F⁻-assisted aqueous reaction Si(NH2)3-NHSiH3 + H2O (Si–N cleavage, silicon nitride cluster model), 3 added explicit waters, c(etchant) = 1 mol/L, along the associative path / r2SCAN-D4/SMD//B3LYP-D4 (remark: this method missed its lab check) / Gibbs energy of the reactant complex relative to the separated reactants (25 °C): 15.8 kJ/mol / Gibbs energy of the first transition state relative to the separated reactants (Si-O forms and 2 H transfers, 25 °C): 69.7 kJ/mol / Gibbs energy of the first intermediate relative to the separated reactants (adduct, 25 °C): 12.5 kJ/mol / Gibbs energy of the second transition state relative to the separated reactants (H transfer, 25 °C): 39.1 kJ/mol / Gibbs energy of the second intermediate relative to the separated reactants (adduct, 25 °C): 41.5 kJ/mol / Gibbs energy of the third intermediate relative to the separated reactants (adduct, 25 °C): 34.4 kJ/mol
Si–Si bond breaking by NH3 attack on SiH(SiH3)2-SiH3 in water (cluster model for Si), reactants plus 3 explicit H2O, etchant conc. 1 M, direct non-adduct route / DLPNO-CCSD(T)/CBS//B3LYP-D4 plus ωB97M-V/SMD solvation (remark: this method missed its lab check) / Gibbs energy of the reactant complex relative to the separated reactants (25 °C): 32.6 kJ/mol / Gibbs energy of the transition state relative to the separated reactants (Si-N forms, Si-Si breaks and H transfer, 25 °C): 158.2 kJ/mol / Gibbs energy of the product complex relative to the separated reactants (25 °C): 21.1 kJ/mol